First-principles data

At the r²SCAN+rVV10 level, AuNbS3 (P21/m) shows an elastic tensor component C46 of -2.2 GPa.

According to r²SCAN, intermetallic Ca2In3Ga (P3m1) has an elastic tensor component C11 of 98.6 GPa, an elastic tensor component C12 of 39.2 GPa, an elastic tensor component C13 of 18.5 GPa, an elastic tensor component C33 of 78.9 GPa, an elastic tensor component C44 of 43.2 GPa and an elastic tensor component C14 of 3.3 GPa.

According to r²SCAN, PtHg (P4/mmm) has an elastic tensor component C11 of 230 GPa, an elastic tensor component C12 of 117 GPa, an elastic tensor component C13 of 143 GPa, an elastic tensor component C33 of 207 GPa, an elastic tensor component C44 of 37.9 GPa and an elastic tensor component C66 of 25.0 GPa.

At the r²SCAN level, the scandium tin selenide Sc5SnSe4 (I4/m) shows an elastic tensor component C11 of 169 GPa, an elastic tensor component C12 of 44.6 GPa, an elastic tensor component C13 of 26.6 GPa, an elastic tensor component C33 of 189 GPa, an elastic tensor component C44 of 32.2 GPa and an elastic tensor component C66 of 49.1 GPa.